Compound; Space group; Functional; Energy of formation [eV/atom]
AuC6F5; Cmcm; r2SCAN+D3(BJ); -0.7
C26H20N2O4Te4; C2/c; rVV10; -0.1